First-principles data

## Hf3Zr2TiN6 in Cm, +0.5% uniaxial strain along [100]
GGA-PBE results
longest distance from Ti to its first shell of neighbours: 2.307 Å
mean transverse strain: -0.099 %

## ScTi4TaGa8 in C2/m, under uniaxial strain of -2% in the [001] direction
GGA-PBE results
longest distance from Ti to its first shell of neighbours: 2.756 Å
mean transverse strain: 0.554 %

## WTiSi2 in Pmm2, (001) plane strained biaxially by -1%
r²SCAN results
longest distance from Ti to its first shell of neighbours: 3.036 Å
strain normal to the (001) plane: 1.049 %

## Ti3Al5 in Pmmm, (001) plane strained biaxially by +3%
r²SCAN results
longest distance from Ti to its first shell of neighbours: 2.938 Å
strain normal to the (001) plane: -2.122 %

## TiZrGe in Cmcm, (001) plane strained biaxially by -1.2%
GGA-PBEsol results
longest distance from Ti to its first shell of neighbours: 3.345 Å
strain normal to the (001) plane: 0.850 %

## ordered Hf0.125Zr0.5Ti0.375Si in Pm, (001) plane strained biaxially by -1.5%
GGA-PBE results
longest distance from Ti to its first shell of neighbours: 2.839 Å
strain normal to the (001) plane: 0.789 %

## TiGaSb in Fdd2, (010) plane strained biaxially by +1.6%
GGA-PBEsol results
longest distance from Ti to its first shell of neighbours: 3.481 Å
strain normal to the (010) plane: -0.700 %

## Ba3HfTi2O9 in Amm2, under uniaxial strain of -1.2% in the [001] direction
r²SCAN results
longest distance from Ti to its first shell of neighbours: 1.985 Å
mean transverse strain: 0.213 %

## ordered Hf0.25Zr0.5Ti0.25Si in Pm, (001) plane strained biaxially by +2%
GGA-PBE results
longest distance from Ti to its first shell of neighbours: 2.863 Å
strain normal to the (001) plane: -1.597 %

## Ta2TiC3 in Immm, (010) plane strained biaxially by -1%
GGA-PBE results
longest distance from Ti to its first shell of neighbours: 2.226 Å
strain normal to the (010) plane: 0.334 %

## TiTaNb2Co4 in Amm2, under uniaxial strain of +0.8% in the [001] direction
GGA-PBEsol results
longest distance from Ti to its first shell of neighbours: 2.860 Å
mean transverse strain: -0.300 %

## Ti2W5 in Fmmm, under uniaxial strain of +1% in the [100] direction
GGA-PBEsol results
longest distance from Ti to its first shell of neighbours: 2.743 Å
mean transverse strain: -0.297 %

## TiGeSi in F222
GGA-PBE results
longest distance from Ti to its first shell of neighbours: 2.841 Å

## WTiO4 in Cmmm, at 2.5 gigapascals
GGA-PBEsol results
longest distance from Ti to its first shell of neighbours: 1.984 Å
change in volume: -0.951 %

## TiO2(B), under uniaxial strain of -3% in the [010] direction
r²SCAN results
longest distance from Ti to its first shell of neighbours: 2.188 Å
mean transverse strain: 0.976 %

## Ti4CoAl7 in Imm2, (001) plane strained biaxially by -4.5%
GGA-PBE results
longest distance from Ti to its first shell of neighbours: 3.012 Å
strain normal to the (001) plane: 2.889 %

## HfTi3O8 in Pmmm, -0.8% uniaxial strain along [010]
r²SCAN results
longest distance from Ti to its first shell of neighbours: 2.005 Å
mean transverse strain: 0.124 %

## TiNb2N3 in C2/m, (001) plane strained biaxially by +1%
GGA-PBEsol results
longest distance from Ti to its first shell of neighbours: 2.133 Å
strain normal to the (001) plane: -0.773 %

## CrTi2VC4 in C2/m, (100) plane strained biaxially by -1.6%
r²SCAN results
longest distance from Ti to its first shell of neighbours: 2.124 Å
strain normal to the (100) plane: 0.921 %

## karrooite (MgTi2O5) in Cmcm, (001) plane strained biaxially by +3%
GGA-PBE results
longest distance from Ti to its first shell of neighbours: 2.231 Å
strain normal to the (001) plane: -2.066 %

## Pb2TiSnO6 in Pmm2, +1.5% biaxial strain in the (001) plane
GGA-PBEsol results
longest distance from Ti to its first shell of neighbours: 2.051 Å
strain normal to the (001) plane: -1.608 %

## ordered Zr0.5Ti0.5O2 in Cmmm, (001) plane strained biaxially by +1%
GGA-PBE results
longest distance from Ti to its first shell of neighbours: 2.010 Å
strain normal to the (001) plane: -0.629 %

## ordered Hf0.5Ti0.5Si in Pmc2_1, under uniaxial strain of -1% in the [010] direction
GGA-PBEsol results
longest distance from Ti to its first shell of neighbours: 2.786 Å
mean transverse strain: 0.240 %

## HfWTi2O8 in Pm, (001) plane strained biaxially by -0.5%
GGA-PBEsol results
longest distance from Ti to its first shell of neighbours: 2.038 Å
strain normal to the (001) plane: 0.661 %